Calculated properties

Task: estimate the rVV10 result for TaAl$_{2}$F$_{8}$ (C2/m, No. 12).
Answer: lowest Γ-point phonon frequency excluding acoustic modes (imaginary reported as negative) -118.1 cm⁻¹

Task: estimate the Stillinger-Weber (force field) result for Zn5Se4Te (I-4m2) (+2% biaxial strain in the (100) plane).
Answer: lowest Γ-point phonon frequency excluding acoustic modes (imaginary reported as negative) 55.98 cm⁻¹